{"compound": "SrCaMg₅Ag", "space_group": "Pm, no. 6", "method": "PET-OMat-S (machine-learned potential)", "θD from the mean sound velocity [K]": 236.7}